Simulation summary

compound & space group & system & theory & remark & result \\
\hline
H at an interstitial site in amorphous In-Ga-Mg oxide (In:Ga:Mg = 1:1:1 at. ratio) & - & sample #6, 154 atoms & HISS & a learned potential made the glass; not checked against measurements & position of the (+1/-1) defect level below the bottom of the conduction band (energetically most favourable site for each charge, hydride centres only at -1) -0.07 eV; energy separation E_C − E_T for the +1/-1 transition between the lowest-energy sites of the two charge states 0.43 eV \\
O at an interstitial site in amorphous In-Ga-Zn oxide (In:Ga:Zn = 2:3:1 at. ratio) & - & where the defect of charge 0 is a peroxide species, first O coordinated to Ga at 2.09 Å and In at 2.26 and 2.42 Å, second to In at 2.18 and 2.28 Å & DD-PBE0 & a learned potential made the glass; not checked against measurements, and a related check on crystals missed; one site in one model; includes a lasting rearrangement of the glass & transition level ε(2-/0) measured down from the CBM 1.68 eV; transition level ε(2-/0) measured from the VBM 2.16 eV \\
α-tin monoxide & P4/nmm & interstitial Ti & HSE06 & an unsure finite-size correction; a lower state may be missing; less sure for a partly filled d or f shell; a charge may not be stable; this method missed its lab check & transition level ε(1+/2+) measured down from the CBM 0.10 eV \\
O interstitial in amorphous In-Ga-O (In:Ga = 1:1) & - & at the position where it settles into a peroxide moiety at charge 0, one O threefold coordinated by In at 2.26, 2.31 and 2.41 Å, the other twofold at 2.16 and 2.30 Å & HSE06 & a learned potential made the glass; not checked against measurements, and a related check on crystals missed; a single hole may be bound too weakly; one site in one model; a lower form of another sort isn't counted & transition level ε(1-/0) measured down from the CBM 0.63 eV; transition level ε(2-/1-) measured down from the CBM 1.56 eV; transition level ε(1-/0) measured from the VBM 1.93 eV; transition level ε(2-/1-) measured from the VBM 0.99 eV \\
ζ-niobium pentoxide & - & interstitial Al & HSE06 & a lower state may be missing; the host's gap is unsure; this method missed its lab check & transition level ε(2+/3+) measured down from the CBM 0.48 eV \\
H at an interstitial site in amorphous In-Sn-Zn oxide (In:Sn:Zn = 4:1:1 at. ratio) & - & sample #2, 150 atoms & HSE06 & a learned potential made the glass; not checked against measurements; the RPA puts such levels lower in energy & position of the (+1/-1) defect level below the bottom of the conduction band (energetically most favourable site for each charge, hydride centres only at -1) -1.29 eV; energy separation E_C − E_T for the +1/-1 transition between the lowest-energy sites of the two charge states -1.09 eV \\
O_i in amorphous InGaZnO4 with a low mass density of 5.53 g/cm³ & - & site hosting a peroxide anion at net defect charge 0, cation–O distances 1.87 Å (Ga) and 1.95 Å (Zn) for one atom, 1.96 and 2.19 Å (both Zn) for the other & HSE06 (relaxed in HSE06) & a learned potential made the glass; not checked against measurements, and a related check on crystals missed; one site in one model; includes a lasting rearrangement of the glass; the glass itself moved as HSE06 relaxed it & transition level ε(1-/0) measured down from the CBM 1.66 eV; transition level ε(2-/0) measured from the VBM 1.19 eV; transition level ε(1-/0) measured from the VBM 1.12 eV \\
H in an interstitial position in amorphous In-Ga-Sn-Zn oxide (In:Ga:Sn:Zn = 2:1:1:2) & - & site mean & DD-PBE0 & a learned potential made the glass; not checked against measurements & conduction band minimum minus the (+1/-1) transition level (hydride centers only at charge -1) -0.75 eV \\
CuAu-ordered GaAlAs2 & P-4m2 & Sb substituting for Ga, chemically ordered alloy & DD-RSH-CAM & a charge may not be stable & transition level ε(1-/0) measured down from the CBM 0.02 eV \\
substitutional H on an O site in amorphous indium germanium oxide (In/Ge = 5/1) & - & averaged over 7 sites, each with 4 In neighbours & HSE06 & a learned potential made the glass; not checked against measurements; the RPA puts such levels lower in energy; some of its traps are shallow in r2SCAN, and may ionise in a larger cell & transition level ε(1-/1+) measured down from the CBM -1.02 eV; energy of the conduction band minimum relative to the (+1/-1) transition level, after any downhill hop at each charge -1.19 eV \\
N on O's site in amorphous Ga-Zn oxide (Ga:Zn = 1:1) & - & at an O site originally bonded to Ga at 1.85 Å, Ga at 1.89 Å, Zn at 2.12 Å, Zn at 2.25 Å & HSE06 (relaxed in HSE06) & a learned potential made the glass; not checked against measurements, and a related check on crystals missed; the RPA puts such levels lower in energy; one site in one model & transition level ε(1-/1+) measured down from the CBM 1.57 eV \\
O at an interstitial site in amorphous In-Ga-Zn oxide (In:Ga:Zn = 3:2:1 at. ratio) & - & at a site where it rests at charge 0 as a peroxide ion, with O bonded to Ga at 1.89 Å, Ga at 2.06 Å, and O bonded to Ga at 2.08 Å, In at 2.15 Å, In at 2.34 Å & r2SCAN & a learned potential made the glass; not checked against measurements, and a related check on crystals missed; the RPA puts such levels lower in energy; one site in one model & transition level ε(2-/0) measured down from the CBM 0.77 eV \\
H interstitial in amorphous In-W-O (In:W = 5:1) & - & sample #6, 165 atoms & HISS & a learned potential made the glass; not checked against measurements & position of the (+1/-1) defect level below the bottom of the conduction band (energetically most favourable site for each charge, hydride centres only at -1) -0.47 eV; energy separation E_C − E_T for the +1/-1 transition between the lowest-energy sites of the two charge states -0.27 eV \\